{"compound": "Au1 N2 Te1", "space_group": "P-1", "method": "LDA", "E_f [eV per atom]": 0.03}
{"compound": "ordered KCaAs0.5P0.5", "space_group": "P-4m2", "method": "HSEsol+SOC", "calculated bandgap [eV]": 1.94}
{"compound": "HgMg3Se3Te", "space_group": "P3m1", "system": "+2.4% biaxial strain in the (11-20) plane, other dimensions held", "method": "HSE06", "remark": "without LO-TO splitting", "highest optical phonon frequency at Γ [cm^-1]": 280}
{"compound": "Cu1 La2 Pt1", "space_group": "Amm2", "system": "-1.2% biaxial strain in the (100) plane", "method": "HSE06", "calculated bandgap [eV]": 0.00}
{"compound": "Ca1 Cu1 Ga2 Ge1", "space_group": "I4mm", "method": "MACE-MPA-0 (machine-learned potential)", "elastic stiffness coefficient c44 [GPa]": 32.16, "Poisson's ratio (Voigt–Reuss–Hill average)": 0.285, "isotropic aggregate VP [km/s]": 4.228, "transverse elastic wave velocity in the polycrystal [km/s]": 2.317, "Debye temperature from elastic wave velocities [K]": 288.4}
{"compound": "Br3 Fr1 Mn1", "space_group": "P6_3/mmc", "method": "PBEsol", "remark": "not the ground state", "average volume per atom [Å3/atom]": 32.3}
{"compound": "ordered ZnSe0.8Te0.2", "space_group": "R3m", "method": "HSE06", "calculated bandgap [eV]": 1.47}
{"compound": "BaHf2As2", "space_group": "I4/mmm", "method": "PBEsol", "remark": "without LO-TO splitting", "highest optical phonon frequency at Γ [cm^-1]": 212}
{"compound": "BaMgPt2In", "space_group": "I-4m2", "method": "PET-MAD-S 1.6 (machine-learned potential)", "Voigt–Reuss–Hill shear modulus [GPa]": 27.82, "VRH-averaged elastic modulus E [GPa]": 74.21, "elastic stiffness coefficient c11 [GPa]": 105.4, "elastic stiffness coefficient c12 [GPa]": 47.90, "elastic stiffness coefficient c13 [GPa]": 63.08, "elastic stiffness coefficient c33 [GPa]": 115.6}
{"compound": "Cu1 In1 Se3 Sr1", "space_group": "P2_1/m", "method": "r2SCAN", "ρ [g/cc]": 5.645, "average nearest-neighbour interatomic distance [angstrom]": 2.656, "lattice constant a [angstrom]": 8.466, "b-axis length [angstrom]": 4.080, "lattice constant c [angstrom]": 8.821, "interaxial angle β in the conventional cell [°]": 103.8}
{"compound": "Mo6SnPt", "space_group": "Pm-3", "method": "rSCAN", "calculated bandgap [eV]": 0.00}
{"compound": "Rh1 Si1 Sr1", "space_group": "P4/nmm", "method": "BEEF-vdW", "near-Fermi-level density of states (DOS, window half-width ≈ 0.2 eV) [states/eV per atom]": 0.519}
{"compound": "Al2 B1 Ga1 Sb4", "space_group": "R3m", "method": "HSE12", "remark": "doubtful", "calculated bandgap [eV]": 0.28}
{"compound": "Au1 Se2 Y1", "space_group": "R-3m", "method": "HSE06", "calculated direct band gap [eV]": 3.218}
{"compound": "C2 Nb4 P1 Si1", "space_group": "P-6m2", "method": "PET-OMAD-S (machine-learned potential)", "elastic stiffness coefficient c44 [GPa]": 180.8, "Poisson's ratio (Voigt–Reuss–Hill average)": 0.261, "isotropic aggregate VP [km/s]": 7.250, "transverse elastic wave velocity in the polycrystal [km/s]": 4.122, "Debye temperature from elastic wave velocities [K]": 572.3}
{"compound": "Al1 As1 Bi1 Ga1", "space_group": "P3m1", "system": "on the lattice of GaAlAsSb", "method": "PBEsol", "calculated bandgap [eV]": 0.00}
{"compound": "Mo3Al5", "space_group": "Fmm2", "system": "on the lattice of Ti3Al5", "method": "r2SCAN", "average nearest-neighbour interatomic distance [angstrom]": 2.771, "average Mo-site bond length (12 nearest neighbors) [angstrom]": 2.837}
{"compound": "Cr1 F6 Ge1 In1", "space_group": "P3", "method": "r2SCAN+rVV10", "remark": "doubtful", "min. optical phonon freq. at Γ (imag. as negative) [cm^-1]": 56.54}
{"compound": "ordered In0.6Al0.4As0.2Sb0.8", "space_group": "R3m", "method": "vdW-DF3-opt1", "remark": "doubtful: it includes the strain energy of another functional's geometry", "E_f [eV per atom]": -0.14}
{"compound": "Cl1 Ga1", "space_group": "Cmcm", "method": "optB88-vdW", "remark": "doubtful: the pseudopotential, basis or grid may have caused an error; without LO-TO splitting", "highest optical phonon frequency at Γ [cm^-1]": 297}
{"compound": "Al6 Si5", "space_group": "R-3c", "method": "GW (G0W0 from r2SCAN)", "calculated direct band gap [eV]": 1.234}
{"compound": "Sr2CuSi", "space_group": "R3m", "system": "on the lattice of Sr2CuGa", "method": "PBEsol", "spin polarisation in the vicinity of the Fermi level [%]": 1.00, "largest on-site spin moment [μ_B]": 0.042, "free-carrier plasma energy averaged over all directions [eV]": 2.404}
{"compound": "B1 Ni1 Rh2 Y1", "space_group": "P4/mmm", "method": "PET-OMat-S (machine-learned potential)", "E_f [eV per atom]": -0.71}
{"compound": "Ta1 Zn3 Zr4", "space_group": "P4/mmm", "method": "PBEsol", "E_f [eV per atom]": -0.19}